Computed values

1. KO3Br in R3m, +1.5% shear strain between [0001] and [11-20]: DFT (LDA) calculated minimum direct band gap 2.693 eV
2. Mg2AsCl in R3m, -3% biaxial strain in the (0001) plane: PBE+D3 calculated E_gap 0.00 eV